First-principles data

SCAN+rVV10 predicts that a P_Se center in WSeTe (space group Pmmn) (1-in-8 replacement) (remark: doubtful: it includes the strain energy of another functional's geometry) has a substitution energy of 1.14 eV.
optB88-vdW predicts that a (110)-oriented CrB-type YGe surface (space group Cmcm) (15.8 Å thick layer) (remark: doubtful: it includes the strain energy of another functional's geometry) has a surface energy of 1.64 J/m².
SCAN+rVV10 gives the niobium gallium selenide NbGa₅Se₉ (space group P1) (middle dopant–dopant configuration) (remark: doubtful: it includes the strain energy of another functional's geometry) an interaction energy of the pair (negative for attraction) of -0.009 eV.
GGA-PBEsol gives Cu4AlGa3Te8 (space group C2) a hole mass (harmonic mean over directions) of 0.141 m_e and an energy of mixing from CuGaTe2 and CuAlTe2 in the I-42d structure of 0.344 meV/atom.